Formula, Space group, Functional, Remark, Result
tetragonal Ca4SbAsO, I4mm, HSE06+SOC, -, 900 K thermoelectric power (TEP) without doping -246 μV/K
tetragonal NbSiAs, P4/nmm, HSE06+SOC, -, 300 K thermoelectric power (TEP) without doping 2 μV/K; 600 K thermoelectric power (TEP) without doping -10 μV/K; 900 K thermoelectric power (TEP) without doping -16 μV/K
Nb3S5, P1, r2SCAN+SOC, "The undoped crystal's own electrons and holes change the coefficient by 10 μV/K or more up to 10²⁰ per cm³ at 300 K, up to 10²⁰ at 600 K and up to 10²¹ at 900 K, and the second set's often at heavier doping and lower temperature too. Those values hang on the overlap, and on giving electrons and holes the same relaxation time. r2SCAN can close a real gap. HSE06 gives these bands no gap", "Seebeck coeff. (intrinsic, 3rd most conductive direction, 300 K) 44 μV/K; Seebeck coeff. (intrinsic, 3rd most conductive direction, 600 K) 41 μV/K; Seebeck coeff. (intrinsic, 3rd most conductive direction, 900 K) 36 μV/K"
tetragonal Pd5GaAs, P4/mmm, r2SCAN+SOC, "The undoped crystal's own electrons and holes change the coefficient by 10 μV/K or more up to 10²⁰ per cm³ at 300 K, up to 10²¹ at 600 K and up to 10²¹ at 900 K, and the second set's often at heavier doping and lower temperature too. Those values hang on the overlap, and on giving electrons and holes the same relaxation time. r2SCAN can close a real gap", 300 K thermoelectric power (TEP) without doping 3 μV/K; 600 K thermoelectric power (TEP) without doping 6 μV/K; 900 K thermoelectric power (TEP) without doping 9 μV/K
monoclinic C4H6ClCuN10, P2/c, r2SCAN+SOC, "The undoped crystal's own electrons and holes change the coefficient by 10 μV/K or more up to 10¹⁸ per cm³ at 300 K, up to 10²⁰ at 600 K and up to 10²⁰ at 900 K, and the second set's often at heavier doping and lower temperature too. Those values hang on the gap, and on giving electrons and holes the same relaxation time. r2SCAN usually makes a gap too narrow. HSE06 gives these bands a gap of 1.34 eV; The holes are so heavy that they may hop rather than move in bands, which the calculation assumes", undoped Seebeck coefficient along the best-conducting direction at room temperature 449 μV/K; undoped Seebeck coefficient along the best-conducting direction at 600 K 294 μV/K; undoped Seebeck coefficient along the best-conducting direction at 900 K 218 μV/K; thermoelectric power of the undoped crystal along its second-best conducting axis at room temperature -825 μV/K; thermoelectric power of the undoped crystal along its second-best conducting axis at 600 K -396 μV/K; thermoelectric power of the undoped crystal along its second-best conducting axis at 900 K -220 μV/K
Tl2ZrS3, P21/m, HSE06+SOC, -, "undoped Seebeck coefficient along the best-conducting direction at 900 K 653 μV/K; thermoelectric power of the undoped crystal along its second-best conducting axis at 900 K -438 μV/K; Seebeck coeff. (intrinsic, 3rd most conductive direction, 900 K) 112 μV/K"
CaMg2SbAs, P3m1, HSE06+SOC, -, "thermopower S (undoped, a direction, 900 K) -324 μV/K; thermoelectric power of the undoped crystal parallel to the c axis at 900 K 276 μV/K"
KMo3S3, P63/m, r2SCAN+SOC, "The undoped crystal's own electrons and holes change the coefficient by 10 μV/K or more up to 10²⁰ per cm³ at 300 K, up to 10²⁰ at 600 K and up to 10²⁰ at 900 K, and the second set's often at heavier doping and lower temperature too. Those values, of which some even have their sign reversed, hang on the overlap, and on giving electrons and holes the same relaxation time. r2SCAN can close a real gap. HSE06 gives these bands no gap", "thermopower S (undoped, a direction, 300 K) 26 μV/K; thermopower S (undoped, a direction, 600 K) 7 μV/K; thermopower S (undoped, a direction, 900 K) -123 μV/K; thermoelectric power of the undoped crystal parallel to the c axis at room temperature 0 μV/K; thermoelectric power of the undoped crystal parallel to the c axis at 600 K -2 μV/K; thermoelectric power of the undoped crystal parallel to the c axis at 900 K -3 μV/K"
trigonal Bi4SiSe7, P-3m1, HSE06+SOC, -, "thermopower S (undoped, a direction, 300 K) -222 μV/K; thermopower S (undoped, a direction, 600 K) -165 μV/K; thermopower S (undoped, a direction, 900 K) -135 μV/K"
monoclinic Ca3HfZr2N6, C2/m, r2SCAN+SOC, "The undoped crystal's own electrons and holes change the coefficient by 10 μV/K or more up to 10¹⁸ per cm³ at 900 K, and the second set's often at heavier doping and lower temperature too. Those values hang on the gap, and on giving electrons and holes the same relaxation time. r2SCAN usually makes a gap too narrow. HSE06 gives these bands a gap of 1.38 eV", 600 K thermoelectric power (TEP) without doping -268 μV/K; 900 K thermoelectric power (TEP) without doping -219 μV/K
orthorhombic TaRuP, Pnma, HSE06+SOC, -, thermoelectric power of the undoped crystal parallel to the c axis at room temperature 13 μV/K; thermoelectric power of the undoped crystal parallel to the c axis at 600 K 20 μV/K; thermoelectric power of the undoped crystal parallel to the c axis at 900 K 23 μV/K
hexagonal Ir6Sn5B2, P-62m, r2SCAN+SOC, "The undoped crystal's own electrons and holes change the coefficient by 10 μV/K or more up to 10²¹ per cm³ at 300 K, up to 10²¹ at 600 K and up to 10²¹ at 900 K, and the second set's often at heavier doping and lower temperature too. Those values, of which some even have their sign reversed, hang on the overlap, and on giving electrons and holes the same relaxation time. r2SCAN can close a real gap. HSE06 gives these bands no gap", "thermopower S (undoped, a direction, 300 K) -5 μV/K; thermopower S (undoped, a direction, 600 K) -1 μV/K; thermopower S (undoped, a direction, 900 K) 2 μV/K; thermoelectric power of the undoped crystal parallel to the c axis at room temperature -4 μV/K; thermoelectric power of the undoped crystal parallel to the c axis at 600 K 3 μV/K; thermoelectric power of the undoped crystal parallel to the c axis at 900 K 11 μV/K"
BaAg2S2, P-3m1, r2SCAN+SOC, -, 900 K thermoelectric power (TEP) without doping -490 μV/K
trigonal CaAl2Si2, P-3m1, r2SCAN+SOC, "The undoped crystal's own electrons and holes change the coefficient by 10 μV/K or more up to 10²⁰ per cm³ at 300 K, up to 10²⁰ at 600 K and up to 10²¹ at 900 K, and the second set's often at heavier doping and lower temperature too. Those values, of which some even have their sign reversed, hang on the overlap, and on giving electrons and holes the same relaxation time. r2SCAN can close a real gap. HSE06 gives these bands no gap", "thermopower S (undoped, a direction, 300 K) -36 μV/K; thermopower S (undoped, a direction, 600 K) -53 μV/K; thermopower S (undoped, a direction, 900 K) -62 μV/K; thermoelectric power of the undoped crystal parallel to the c axis at room temperature 37 μV/K; thermoelectric power of the undoped crystal parallel to the c axis at 600 K 63 μV/K; thermoelectric power of the undoped crystal parallel to the c axis at 900 K 70 μV/K"
tetragonal AuCl, I41/amd, HSE06+SOC, -, 900 K thermoelectric power (TEP) without doping -609 μV/K
monoclinic HgCd5O6, C2/m, r2SCAN+SOC, "The undoped crystal's own electrons and holes change the coefficient by 10 μV/K or more up to 10²¹ per cm³ at 300 K, up to 10²¹ at 600 K and up to 10²¹ at 900 K, and the second set's often at heavier doping and lower temperature too. Those values hang on the overlap, and on giving electrons and holes the same relaxation time. r2SCAN can close a real gap", 300 K thermoelectric power (TEP) without doping 3 μV/K; 600 K thermoelectric power (TEP) without doping 2 μV/K; 900 K thermoelectric power (TEP) without doping -1 μV/K
β-AgBiSe2, -, r2SCAN+SOC, "The undoped crystal's own electrons and holes change the coefficient by 10 μV/K or more up to 10¹⁸ per cm³ at 300 K, up to 10¹⁹ at 600 K and up to 10²⁰ at 900 K, and the second set's often at heavier doping and lower temperature too. Those values hang on the gap, and on giving electrons and holes the same relaxation time. r2SCAN usually makes a gap too narrow. HSE06 gives these bands a gap of 0.38 eV", "thermopower S (undoped, a direction, 300 K) 25 μV/K; thermopower S (undoped, a direction, 600 K) 52 μV/K; thermopower S (undoped, a direction, 900 K) 73 μV/K; thermoelectric power of the undoped crystal parallel to the c axis at room temperature 454 μV/K; thermoelectric power of the undoped crystal parallel to the c axis at 600 K 382 μV/K; thermoelectric power of the undoped crystal parallel to the c axis at 900 K 293 μV/K"
tetragonal La5AgSe8, I-4, r2SCAN+SOC, -, "thermopower S (undoped, a direction, 900 K) -135 μV/K; thermoelectric power of the undoped crystal parallel to the c axis at 900 K -923 μV/K"
ZnAs, Pbca, HSE06+SOC, -, 600 K thermoelectric power (TEP) without doping -208 μV/K; 900 K thermoelectric power (TEP) without doping -149 μV/K
tetragonal Ca2Bi, I4/mmm, HSE06+SOC, -, "thermopower S (undoped, a direction, 300 K) -292 μV/K; thermopower S (undoped, a direction, 600 K) -250 μV/K; thermopower S (undoped, a direction, 900 K) -216 μV/K; thermoelectric power of the undoped crystal parallel to the c axis at room temperature 309 μV/K; thermoelectric power of the undoped crystal parallel to the c axis at 600 K 185 μV/K; thermoelectric power of the undoped crystal parallel to the c axis at 900 K 80 μV/K"
orthorhombic CaCuScTe2Se, Cmcm, r2SCAN+SOC, "The undoped crystal's own electrons and holes change the coefficient by 10 μV/K or more up to 10¹⁸ per cm³ at 600 K and up to 10¹⁹ at 900 K, and the second set's often at heavier doping and lower temperature too. Those values hang on the gap, and on giving electrons and holes the same relaxation time. r2SCAN usually makes a gap too narrow. HSE06 gives these bands a gap of 0.84 eV", "thermopower S (undoped, a direction, 300 K) 157 μV/K; thermopower S (undoped, a direction, 600 K) 25 μV/K; thermopower S (undoped, a direction, 900 K) -18 μV/K; intrinsic Seebeck coefficient along the b axis at room temperature 127 μV/K; intrinsic Seebeck coefficient along the b axis at 600 K 119 μV/K; intrinsic Seebeck coefficient along the b axis at 900 K 138 μV/K"
SrPt3Al2, P6/mmm, HSE06+SOC, -, "thermopower S (undoped, a direction, 300 K) 3 μV/K; thermopower S (undoped, a direction, 600 K) 1 μV/K; thermopower S (undoped, a direction, 900 K) -1 μV/K; thermoelectric power of the undoped crystal parallel to the c axis at room temperature 1 μV/K; thermoelectric power of the undoped crystal parallel to the c axis at 600 K 0 μV/K; thermoelectric power of the undoped crystal parallel to the c axis at 900 K -3 μV/K"
monoclinic InSb2S4F, C2/m, r2SCAN+SOC, -, 900 K thermoelectric power (TEP) without doping -467 μV/K
trigonal BaSr2Te3, P-3m1, r2SCAN+SOC, -, 900 K thermoelectric power (TEP) without doping -326 μV/K
monoclinic SnTaO3, C2, HSE06+SOC, -, "Seebeck coeff. (intrinsic, 3rd most conductive direction, 300 K) 71 μV/K; Seebeck coeff. (intrinsic, 3rd most conductive direction, 600 K) 45 μV/K; Seebeck coeff. (intrinsic, 3rd most conductive direction, 900 K) 41 μV/K"
orthorhombic In3GaF6, Fmmm, r2SCAN+SOC, "The undoped crystal's own electrons and holes change the coefficient by 10 μV/K or more up to 10¹⁸ per cm³ at 900 K, and the second set's often at heavier doping and lower temperature too. Those values hang on the gap, and on giving electrons and holes the same relaxation time. r2SCAN usually makes a gap too narrow. HSE06 gives these bands a gap of 1.83 eV", "thermopower S (undoped, a direction, 900 K) -431 μV/K; intrinsic Seebeck coefficient along the b axis at 900 K 501 μV/K; thermoelectric power of the undoped crystal parallel to the c axis at 900 K -456 μV/K"
rhombohedral Ca3Ni7B2, R-3m, r2SCAN+SOC, "The undoped crystal's own electrons and holes change the coefficient by 10 μV/K or more up to 10²¹ per cm³ at 300 K, up to 10²¹ at 600 K and up to 10²¹ at 900 K, and the second set's often at heavier doping and lower temperature too. Those values, of which some even have their sign reversed, hang on the overlap, and on giving electrons and holes the same relaxation time. r2SCAN can close a real gap. HSE06 gives these bands no gap", 300 K thermoelectric power (TEP) without doping -20 μV/K; 600 K thermoelectric power (TEP) without doping -24 μV/K; 900 K thermoelectric power (TEP) without doping -20 μV/K
trigonal Mg3Cu2Zn2P4, P-3m1, r2SCAN+SOC, "The undoped crystal's own electrons and holes change the coefficient by 10 μV/K or more up to 10²⁰ per cm³ at 300 K, up to 10²⁰ at 600 K and up to 10²⁰ at 900 K, and the second set's often at heavier doping and lower temperature too. Those values, of which some even have their sign reversed, hang on the overlap, and on giving electrons and holes the same relaxation time. r2SCAN can close a real gap. HSE06 gives these bands a gap of 0.13 eV", 300 K thermoelectric power (TEP) without doping -7 μV/K; 600 K thermoelectric power (TEP) without doping -13 μV/K; 900 K thermoelectric power (TEP) without doping -15 μV/K
SnIrS, P21/c, HSE06+SOC, -, 600 K thermoelectric power (TEP) without doping 134 μV/K; 900 K thermoelectric power (TEP) without doping 102 μV/K
orthorhombic CuHg2InS4, Pmn21, HSE06+SOC, -, "thermopower S (undoped, a direction, 600 K) -492 μV/K; thermopower S (undoped, a direction, 900 K) -326 μV/K; intrinsic Seebeck coefficient along the b axis at 600 K -496 μV/K; intrinsic Seebeck coefficient along the b axis at 900 K -325 μV/K; thermoelectric power of the undoped crystal parallel to the c axis at 600 K -518 μV/K; thermoelectric power of the undoped crystal parallel to the c axis at 900 K -337 μV/K"
hexagonal SrCaAs2, P-62m, r2SCAN+SOC, "The undoped crystal's own electrons and holes change the coefficient by 10 μV/K or more up to 10¹⁸ per cm³ at 300 K, up to 10¹⁹ at 600 K and up to 10²⁰ at 900 K, and the second set's often at heavier doping and lower temperature too. Those values, of which some even have their sign reversed, hang on the gap, and on giving electrons and holes the same relaxation time. r2SCAN usually makes a gap too narrow. HSE06 gives these bands a gap of 0.57 eV", "thermopower S (undoped, a direction, 300 K) 501 μV/K; thermopower S (undoped, a direction, 600 K) 323 μV/K; thermopower S (undoped, a direction, 900 K) 277 μV/K; thermoelectric power of the undoped crystal parallel to the c axis at room temperature -521 μV/K; thermoelectric power of the undoped crystal parallel to the c axis at 600 K -347 μV/K; thermoelectric power of the undoped crystal parallel to the c axis at 900 K -284 μV/K"
cubic Na3Bi, Fm-3m, r2SCAN+SOC, "The undoped crystal's own electrons and holes change the coefficient by 10 μV/K or more up to 10¹⁹ per cm³ at 300 K, up to 10²⁰ at 600 K and up to 10²⁰ at 900 K, and the second set's often at heavier doping and lower temperature too. Those values, of which some even have their sign reversed, hang on the gap, and on giving electrons and holes the same relaxation time. r2SCAN can close a real gap. HSE06 gives these bands no gap", 300 K thermoelectric power (TEP) without doping -68 μV/K; 600 K thermoelectric power (TEP) without doping -68 μV/K; 900 K thermoelectric power (TEP) without doping -83 μV/K